Computed values

Task: estimate the r2SCAN+rVV10 result for HBr adsorbed on Ru(0001) precovered with 1 ML H in fcc hollows (intact molecule, surface coverage 0.99 nm^-2).
Answer: shortest nonbonded distance from adsorbate H to surface Ru 2.69 Å and largest change in Br-H bond length on adsorption 0.014 Å